Lead on the carbon site (PbC) in 4H-silicon carbide (4H polytype, C(h) site, q = 0, defect concentration 1×10²⁰ cm⁻³) was studied in HSE06 (partly with r²SCAN force constants) + T-matrix and Boltzmann transport (remark: the same calculation in r2SCAN missed its lab check; from a small supercell, whose images affect the defect strongly), where its lattice thermal conductivity at 300 K (perpendicular to c) equals 130 W/(m K) and its lattice thermal conductivity at 300 K (along c) equals 118 W/(m K).
Within HSE06 on r²SCAN geometries, an H atom (of a hydroxyl; nearest O at 0.968 and 2.38 Å; its O has Ga at 1.95 Å (which has 4 O), Zn at 2.07 Å (5 O), Zn at 2.36 Å (5 O)) at interstitial H (charge +1; as a hydroxyl; nearest metals Ga at 2.3 Å, Zn at 2.6 Å, Zn at 2.9 Å, Zn at 3.6 Å and Zn at 3.6 Å) in InGaZnO4 in a low-density amorphous state at 5.53 g/cm³ (remark: such values missed their lab check, which had only other elements; a learned potential made the glass; includes a lasting rearrangement of the glass) is found to have a quadrupole coupling C_Q of ²H of 0.299 MHz and a field-gradient asymmetry η of 0.03.
one O2 molecule on freestanding N-doped porous graphene (pore of one missing six-atom ring, 6 substitutional N atoms at the rim) was studied in rev-vdW-DF2 on r²SCAN+rVV10 geometries (remark: r2SCAN+rVV10 missed its lab check on the few such cases measured; partly strain, at r2SCAN+rVV10's lattice constant), where its energy relative to the free gas (at the transition state for passing through) equals 0.138 eV and its barrier to pass through the sheet from its physisorption well equals 0.276 eV.
an isolated pair of neutral Al and Sr atoms (lowest electronic state found, relative to the separate atoms) was studied in scalar-relativistic CCSD(T) (remark: not checked against measurements), where its interaction energy (0.6 Å apart) equals 583.2 eV, its interaction energy (0.7 Å apart) equals 350.0 eV, its interaction energy (0.8 Å apart) equals 226.6 eV, its interaction energy (0.9 Å apart) equals 155.2 eV, its interaction energy (1 Å apart) equals 109.3 eV and its interaction energy (1.1 Å apart) equals 76.90 eV.
Within harmonic transition-state theory on r²SCAN+rVV10//rev-vdW-DF2, the reaction Rh(EtCp)(cod)* + O* → Rh(cod)* + cyclo[C(CH2CH3)(O)CHCHCHCH]* on Rh(111) (cod: 1,5-cyclooctadiene) (remark: the same calculation in rev-vdW-DF2 missed its lab check on barriers; the path may rise further; only an estimate, as no saddle converged; the slab's lower magnetic state isn't used) is found to have a log10 of the forward rate constant in s⁻¹ (200 °C, per site at unit coverages) of 5.3, a log10 of the forward rate constant in s⁻¹ (300 °C, per site at unit coverages) of 6.6, a log10 of the forward rate constant in s⁻¹ (400 °C, per site at unit coverages) of 7.4 and a log10 of the backward rate constant in s⁻¹ (300 °C, per site at unit coverages) of -2.9.
Within RPBE on r²SCAN+rVV10 geometries, one Mg atom on a substrate-free GaS single layer with an isolated S vacancy in the uppermost S plane (remark: the same calculation in r2SCAN+rVV10 missed its lab check; a lower state that displaces an atom of the sheet isn't counted) is found to have a binding energy (at its deepest site, against the free atom, positive if bound) of 0.26 eV and an energy relative to an adatom on the pristine sheet (at its deepest site) of -0.31 eV.
Within r2SCAN, interstitial hydrogen in amorphous indium gallium zinc oxide (In:Ga:Zn = 10:1:1) (charge -1, H bonded to an O whose neighbours are In at 2.17 Å, In at 2.27 Å, Zn at 2.34 Å, next O at 1.72 Å from the H) (remark: a learned potential made the glass; this method's wavenumbers just missed their lab check) is found to have a harmonic O-H stretch wavenumber of 3240 cm-1, a O-H bond length of 0.986 Å and a Bader charge of H of 0.60 e.
Within HSE06, magnesium on the silicon site (MgSi) in β-silicon nitride (charge -1, spin 1/2, about Cs symmetry, nucleus: Si with 4 N at 1.72 to 1.74 Å, 1.74 Å from the atom with the most spin, mean of 2 alike) (remark: the isotropic part lacks core polarization) is found to have an isotropic ²⁹Si hyperfine coupling a of 28.5 MHz and an axial ²⁹Si hyperfine coupling b (A∥ = a + 2b) of 0.34 MHz.
Within PBEsol, the type A step (close-packed edge, {100}-type riser) between (111) terraces of copper (Fm-3m) (one atomic layer in height, derived from (223) without reconstruction, steps separated by terraces of width 10.2 Å) (remark: the same calculation in r2SCAN+rVV10 missed its lab check) is found to have a step formation energy per period of 307 meV and a step formation energy per length of 121.5 meV/Å.
zinc-blende SiC (3C, F-43m) containing 4.5×10²⁰ P atoms/cm³ in place of 0.926% of the Si atoms (periodic dopants in charge state q = 0, undoped lattice parameters from r2SCAN, w/o SOC) was studied in LAK on r²SCAN geometries (remark: not checked against measurements), where its Fermi level above the conduction band edge (undoped host with as many electrons in jellium) equals 0.296 eV.
Within r²SCAN+rVV10, a freestanding (110)-oriented rutile SnO2 (P42/mnm) film 4 cation layers thick (in-plane lattice: relaxed, reference area: as cut, surfaces: bare) (remark: not checked against measurements) is found to have a surface energy (mean of both faces) of 1.49 J/m2, an energy relative to the bulk rutile (P42/mnm) phase of 499.6 meV per cation and a magnitude of the difference between its faces' vacuum levels of 0.00 eV.
An In atom (neighbours O at 2.06, 2.13 and 2.17 Å; nearest metal Zn at 2.71 Å; 2.14 Å from the defect) with the most spin in its sphere at an O vacancy holding one H (charge 0; as H on metal; the missing O was bonded to 2 In, 1 Ga and 1 Zn; nearest metals Ga at 2.0 Å, In at 2.1 Å, In at 2.2 Å, Zn at 2.4 Å and In at 3.4 Å) in amorphous In-Ga-Zn oxide (In:Ga:Zn = 5:1:3) was studied in r2SCAN (remark: not checked against measurements; a learned potential made the glass; this method's Ga and In couplings were 30 to 70% too small in two measured radicals; the isotropic part lacks core polarization; this form is never the stable one in HSE06), where its isotropic ¹¹⁵In hyperfine coupling equals 5178 MHz, its principal ¹¹⁵In hyperfine value (smallest in size) equals 5076 MHz, its principal ¹¹⁵In hyperfine value (middle in size) equals 5078 MHz and its principal ¹¹⁵In hyperfine value (largest in size) equals 5380 MHz.
An O atom (bonded to 2 Hf at 2.02 to 2.04 Å and 1 La at 2.45 Å; bonded to the added La; 4.9 Å into the monoclinic HfO2(001) from the electrode's outer plane) at La on Hf's site (2.8 Å into the monoclinic HfO2(001) from the electrode's outer plane) in a stack of (001)-oriented monoclinic HfO2 between (001)-oriented Ti3AlC electrodes was studied in LAK ΔSCF on r²SCAN geometries (remark: atoms' shifts narrowly missed their lab check; one small model of the interface; the stack's own moments are left out; the shift's zero is unsure by a few tenths of an eV), where its core-level O 1s binding-energy shift (relative to the mean line 3 to 5.5 Å from the metal in the monoclinic HfO2(001) without the defect) equals -0.62 eV.
Within r²SCAN+rVV10//rev-vdW-DF2, N2 adsorbate on the silicon-terminated (112) face of tetragonal-phase MoSi2 (remark: the same calculation in rev-vdW-DF2 missed its lab check) is found to have an adsorption energy (negative if bound) of -0.12 eV and a formation energy (against NH3(g) and H2(g)) of 1.86 eV.
the gas-phase dissociative ionization e⁻ + SiMeI2 → SiI2⁺ + CH3 + 2 e⁻ was studied in r²SCAN-D4//ωB97X-D3(BJ) (remark: not checked against measurements), where its thermochemical threshold energy at 0 K equals 10.63 eV.
Within r²SCAN ΔSCF on r²SCAN+rVV10 geometries, a W atom (in Cl3OW; bonded to O and 3 Cl, and to 2 Ru and Al of the surface) of reacted WOCl4 (split into Cl3OW (on Al and Ru) and Cl (on Al and Ru)) on clean RuAl(110) surface (surface coverage 1.00 nm⁻²) (remark: not checked against measurements; other products may be lower; less sure for a transition metal in a compound) is found to have a core-level W 4f7/2 binding-energy shift (relative to W bonded to O and 4 Cl in gaseous WOCl4, after adding the adsorbate-free surface's work function) of -5.19 eV, an initial-state part of the W 4f7/2 shift (relative to W bonded to O and 4 Cl in gaseous WOCl4, after adding the adsorbate-free surface's work function) of -2.03 eV and a final-state (screening) part of the W 4f7/2 shift (relative to W bonded to O and 4 Cl in gaseous WOCl4, after adding the adsorbate-free surface's work function) of -3.16 eV.